Calculations on a vacancy of O at the 180° domain wall on (010) in polar orthorhombic (Pca21) Hf0.5Zr0.5O2 (with the tetragonal pattern kept and the polar layers in register, cations ordered in planes that alternate along c, charge +1, defect at (0.25, 0.75, 0.25) of the non-polar parent's cell, 3-fold O site, one defect per 53 Å² of wall, wall moving with oxygen staying in its cation tetrahedron) with PBEsol on r2SCAN+rVV10 geometries (remark: not checked against measurements; the wall slides freely from some places; uncorrected for its images' field, which can attract the wall) yield an overall migration barrier of the domain wall past the defect in the easier direction of 0.251 eV and an overall barrier to wall passage through the defect, higher-barrier direction of 0.278 eV. Calculations on Sc_Al–Sc_Al pair at the 180° (10-10) domain wall in wurtzite AlN (inversion domain boundary of zigzag IDB* type, charge state 0, defect occupying (0.333, 0.667, 0) and (-0.333, 0.333, 0.5) in paraelectric-cell coordinates, wall area per defect 93 Å², wall advancing as a flat plane) with LDA on r2SCAN+rVV10 geometries (remark: not checked against measurements) yield an overall migration barrier of the domain wall past the defect in the easier direction of 3.094 eV, an overall barrier to wall passage through the defect, higher-barrier direction of 3.096 eV and a domain-wall motion barrier without the defect, for the same wall area of 2.976 eV.